Calculated properties

Compound; Symmetry; Method; Remark; Result
Zn8Ir4Y; I4/mmm; r2SCAN; -; states at the Fermi level 0.31 per eV per atom
HgSnPo; P4/nmm; r²SCAN+rVV10; -; states at the Fermi level 0.099 per eV per atom
Al3AuNi2; P4/mmm; r2SCAN; -; "mean Bader basin volume (Ni) 18.3 Å³; mean Bader basin volume (Au) 22.9 Å³; mean Bader basin volume (Al) 6.5 Å³"
C20H40CuN6O6; P-1; r²SCAN+rVV10; -; "electron density of states mass 13 m_e; effective density of conduction states at 300 K 1.2e+21 per cm³; distance to the next conduction band of its spin 1.30 eV; distance to the conduction bottom of the other spin 1.31 eV; hole mass 49 m_e; hole density of states mass 10 m_e"
MnSrKO4; P2_12_12_1; r²SCAN+U; -; "effective density of valence states at 300 K 1.6e+20 per cm³; distance to the next valence band of its spin 0.00 eV; distance to the valence top of the other spin 1.15 eV"
Na3Sr3SbAs2; P-62m; r²SCAN+rVV10; -; volume 28.1 Å³ per atom
SbSe2; C2/m; r²SCAN+rVV10; -; "electrons per atom (filled shells, Sb 5s) 1.9; band centre from the valence band top (filled shells, Sb 5s) -8.61 eV; electrons per atom (filled shells, Sb 5p) 2.5; electrons per atom (filled shells, Se 4p) 4.3; band centre from the valence band top (filled shells, Se 4p) -3.04 eV"
Sr2Rh3Ir2B4; Fmmm; r2SCAN; -; formation energy -0.66 eV per atom
CaB9N; R-3m; r2SCAN; -; "quadrupole coupling size (N) 3.36 MHz; highest NQR line (N) 2.52 MHz"
Tb6RhBr10; P-1; r²SCAN+rVV10; "4f levels left out; 4f moments left out"; "gap slope with pressure -52.4 meV/GPa; theoretical gap slope with log volume 1.13 eV; theoretical least direct gap slope with log volume 0.96 eV; log moment slope with log volume 0.27; hydrostatic bulk modulus 21.6 GPa"
TaTi2Mg3N6; C2/m; r2SCAN; -; "elastic constant (C11) 401 GPa; elastic constant (C12) 107 GPa; elastic constant (C13) 138 GPa; elastic constant (C22) 504 GPa; elastic constant (C23) 81.3 GPa; elastic constant (C33) 435 GPa"
PdSrP; I4_1md; r2SCAN; -; resistivity times mean free path along worst axis 24.5 ×10⁻¹⁶ Ω m²